DFT results

Compound  System  Functional  Remark  Result
P21/c monoclinic phase of HfO$_2$ with Ti dopants occupying 3.12% of cation sites  fully relaxed, single Hf$_{31}$TiO$_{64}$ SQS  r²SCAN  not checked against measurements  shortest lattice parameter of the pseudocubic cell 5.105 Å; b$_{pc}$ (a$_{pc}$ ≤ b$_{pc}$ ≤ c$_{pc}$) 5.172 Å; pseudocubic long-axis length 5.290 Å
freestanding HfO$_2$ membrane with (101) faces and 8 cation layers, derived from the polar oIII polymorph (Pca2_1)  polar axis ∥ c, surface O-to-F exchange (2 F per O) at a coverage of 1 exchanged O per 36 Å² on each face  one-shot HSE06 on r2SCAN+rVV10 orbitals and geometries  not checked against measurements; includes the effect of the field from its faces' net charge; it may have no barrier to the lower form; only metastable  area-normalized excess energy ΔE/2A (average of both faces, relative to the crystal and free HF and H$_2$O at 0 K) 0.503 J/m^2; E$_{rel}$ w.r.t. bulk monoclinic P21/c, HF(g) and H$_2$O(g) at 0 K 214.8 meV per cation; reaction energy relative to the bare film per O replaced by 2 F, consuming HF and releasing H$_2$O (negative if favorable) -3.244 eV
pristine Ru(0001) surface  reaction TiCl2* → TiCl* + Cl* (further dissociation; following TiCl4 → TiCl3* + Cl* and then TiCl3* → TiCl2* + Cl*; the grafted Ti is bonded to four Ru of the surface), slab model with a 1.01 nm² lateral cell  r2SCAN+rVV10  -  zero-point vibrational energy correction to the barrier height -0.01 eV; ZPE contribution to the reaction energy ΔE -0.01 eV
Si–Si bond scission in SiH$_3$-SiH$_3$ (Si cluster model) by aqueous H$_2$F$_3$⁻  with 3 extra explicit water molecules and 1 M etchant, via an associative route  ωB97M-V/SMD//B3LYP-D4  this method missed its lab check  activation free energy at 25 °C (largest rise from the reactants or any earlier minimum) 89.8 kJ/mol; log10 k (Eyring, per bond, k in s⁻¹, 25 °C, 1 M etchant) -2.9; Eyring log(k$_2$/M⁻¹ s⁻¹) per bond at 25 °C and infinite dilution -2.9
the gas-phase dissociative electron attachment e⁻ + SnMe2(NH2)2 → SnMe(NH2)2 + CH3⁻  -  ωB97M-V//ωB97X-D3(BJ)  not checked against measurements  thermodynamic threshold (T = 0 K) 2.80 eV
reaction MoH(EtCp)* → MoH* + (EtCp)* on Mo(110)  -  rev-vdW-DF2  this method puts whole depositions too far uphill  reaction energy for separately adsorbed reactants and products 0.21 eV
the gas-phase dissociative ionization e⁻ + Se(OH)2 → Se(OH)⁺ + OH + 2 e⁻  -  PBE0-D3(BJ)//ωB97X-D3(BJ)  not checked against measurements  thermodynamic threshold (T = 0 K) 11.90 eV
•Si≡Si3 defect near the HfO$_2$/Si(001) interface  0.7 Å into the Si from interface 2, the lower (001) face of Si against HfO2, total charge +1, reaction: Si-H + H on an anion → bare Si + H2  r²SCAN  one path at one site in one model; may include a change elsewhere in the stack; the same calculation in HSE06 missed its lab check  forward activation energy 1.78 eV; activation energy of the reverse reaction 0.07 eV; energy of the final state relative to the initial state 1.72 eV